Simulation summary

SnRa2 (Fm-3m), (110)-oriented surface, 9.0 Å film; SCAN+rVV10 (remark: doubtful); density of electronic states g(E) within roughly 0.2 eV on either side of the Fermi level: 0.514 states/eV per atom
TiAlN (I-4m2); r2SCAN+rVV10; density of electronic states g(E) within roughly 0.4 eV on either side of the Fermi level: 0.539 states/eV per atom
KNaRu2O6 (C2/c); MACE-MPA-0 (machine-learned potential) (remark: not the ground state; doubtful: it relaxed to a cell whose proportions differ from the given one's by over 8%); min. optical phonon freq. at Γ (imag. as negative): 55.50 cm⁻¹
tin disulfide (SnS2) (Fd-3m); PBEsol; heat of formation: -0.43 eV/atom [lab value: SnS2 (P-3m1): formation enthalpy = -167 kJ/mol (298 K)]
boron monoselenide (BSe) (R3m), 2D sheet, 1 layer; HSE06+D3; nearest-neighbor distance averaged over all atoms: 1.894 Å; thickness between the outermost atoms: 3.565 Å; a: 3.219 Å
Ru2TaTi (Cmmm), Hf_Ti (site 2 of 2), 1 in 6; LDA; density of electronic states g(E) within roughly 0.4 eV on either side of the Fermi level: 1.086 states/eV per atom
SnNi2Sb (Pmmn), Al_Sb, 1 in 8; r²SCAN; energy of substitution: -0.10 eV
YRuSi (P4/nmm), (100) surface, 18.7 Å film; OFR2; E_vac − EF: 3.68 eV
double perovskite strontium cobalt tungstate (I4/m), (100)-oriented surface, 5.5 Å film; HISS (remark: not the ground state; doubtful: this k-mesh is coarse for a metal); electron affinity (EA): 2.10 eV
Hg2Zn3Se4Te (Imm2); MACE-MPA-0 (machine-learned potential); volume per atom: 27.6 Å3/atom
In5N3As2 (R-3m), (11-20)-oriented surface, 6.9 Å film; r²SCAN; surface energy γ: 0.54 J/m²
α-quartz SiO2 (P3221), Se substituting for Si, 1 in 9; PBEsol; unit-cell parameter c: 5.248 Å; avg. dopant–NN distance (4 neighbors): 1.838 Å; relative change in mean atomic volume: 4.378 %